Simulation summary

DLPNO-CCSD(T)/CBS//B3LYP-D4 plus ωB97M-V/SMD solvation gives the aqueous oxidation of the Si-B bond of SiH2(OH)-BH3⁻ (a cluster model of boron-doped silicon) by ClO⁻ (oxidation by a one-step mechanism, 1 mol dm⁻³ etchant, 3 explicit water molecules added) (remark: this method missed its lab check; continuum solvation is poor at so high a charge; only the oxidant's O transfer was searched, and its Cl transfer may be much faster) a Gibbs free energy barrier at 25 °C (largest rise from the reactants or any preceding minimum) of 80.9 kJ/mol and a log10 of the Eyring rate constant per bond (s⁻¹) at 25 °C and 1 M etchant of -1.4. r2SCAN with half a core hole gives an O atom (of a hydroxyl; neighbours Ga at 1.85 Å (which has 4 O), Ga at 1.87 Å (4 O); H at 1.053 Å; 1.05 Å from the defect) at interstitial H (charge +1; as a hydroxyl; nearest metals Ga at 2.2 Å, Ga at 2.4 Å, Ga at 2.6 Å, Ga at 3.1 Å and Zn at 3.3 Å) in amorphous GaZnO_x (Ga/Zn = 2/1) (broadening width 1 eV, energies corrected to reproduce the experimental peak in ZnO) (remark: not checked against measurements; a learned potential made the glass) a maximum cross-section σ_max of the 1st of 3 O K-edge absorption peaks of 0.96 Mb, an O K-edge absorption cross section at the 2nd of 3 peaks of 1.41 Mb and an O K-edge absorption cross section at the 3rd of 3 peaks of 1.26 Mb. PBEsol on r2SCAN geometries predicts that W migration by the vacancy mechanism in RhAl in Pm-3m (on Rh's site, paired with a vacancy of Rh) (remark: the same calculation in r2SCAN missed its lab check) has an activation energy of diffusion at a fixed vacancy concentration of 3.71 eV. G0W0@ωB97X-D3(BJ)//ωB97X-D3(BJ) predicts that gaseous Sb(OH)3 (name: trihydroxoantimony) (remark: not checked against measurements) has an ionisation energy of occupied level 2, counted from the highest, degenerate levels grouped of 11.5 eV, an ionisation energy of occupied level 3, counted from the highest, degenerate levels grouped of 11.9 eV, an ionisation energy of occupied level 4, counted from the highest, degenerate levels grouped of 12.3 eV, an ionisation energy of occupied level 5, counted from the highest, degenerate levels grouped of 13.0 eV, an ionisation energy of occupied level 6, counted from the highest, degenerate levels grouped of 13.5 eV and an ionisation energy of occupied level 7, counted from the highest, degenerate levels grouped of 14.4 eV.